Computed values

periclase (magnesium oxide), substitutional carbon on the oxygen site (C_O), total magnetic moment 1 μB for q = -1 and 0 μB for q = -2; DD-r²SCAN (remark: such barriers missed their lab check, and real ones can be far lower); classical capture barrier from the configuration-coordinate curves (electron capture at charge -1): 0.32 eV
silicon-I, carbon–nitrogen defect pair (C_Si–N_i), total magnetic moment 0 μB for q = +1 and 1 μB for q = 0; DD-r²SCAN (remark: the carrier changes its orbital on the way; from an extrapolated curve; such barriers missed their lab check, and real ones can be far lower); classical capture barrier from the configuration-coordinate curves (hole capture at charge 0): 0.02 eV
zinc-blende gallium antimonide, substitutional oxygen on the antimony site (O_Sb), total magnetic moment 0 μB for q = +1 and 1 μB for q = 0; HISS (remark: one charge is never the lowest (negative U); from an extrapolated curve; such barriers missed their lab check, and real ones can be far lower); classical capture barrier from the configuration-coordinate curves (hole capture at charge 0): 0.04 eV
α-alumina [R-3c], substitutional arsenic on the aluminum site (As_Al), total magnetic moment 0 μB for q = +2 and 1 μB for q = +1; r2SCAN (remark: one charge is never the lowest (negative U); from an extrapolated curve; such barriers missed their lab check, and real ones can be far lower); classical capture barrier from the configuration-coordinate curves (electron capture at charge +2): 0.58 eV
monoclinic HfO2 [P21/c], vacancy of O next to a vacancy of O, on the O site with 4 Hf neighbours at a mean 2.20 Å and the O site with 4 Hf neighbours at a mean 2.20 Å, net spin 0 μB at charge 0 and 1 μB at charge -1, in a metastable form at charge 0; r2SCAN (remark: such barriers missed their lab check, and real ones can be far lower); classical capture barrier from the configuration-coordinate curves (electron capture at charge 0): 0.00 eV; Marcus capture barrier (electron capture at charge 0): 0.00 eV
zinc-blende InP [F-43m], In on P's site, net spin 3 μB at charge +1 and 2 μB at charge 0; r2SCAN (remark: from an extrapolated curve; such barriers missed their lab check, and real ones can be far lower); classical capture barrier from the configuration-coordinate curves (electron capture at charge +1): 0.11 eV
wurtzite aluminum nitride [P6_3mc], substitutional silver on the aluminum site (Ag_Al), total magnetic moment 1 μB for q = -1 and 0 μB for q = -2; DD-r²SCAN (remark: the carrier changes its orbital on the way; from an extrapolated curve; such barriers missed their lab check, and real ones can be far lower); classical capture barrier from the configuration-coordinate curves (hole capture at charge -2): 1.62 eV
monoclinic ZrO2 [P21/c], interstitial O, net spin 1 μB at charge -1 and 0 μB at charge -2; HISS (remark: one charge is never the lowest (negative U); such barriers missed their lab check, and real ones can be far lower); classical capture barrier from the configuration-coordinate curves (electron capture at charge -1): 0.28 eV; Marcus capture barrier (electron capture at charge -1): 0.38 eV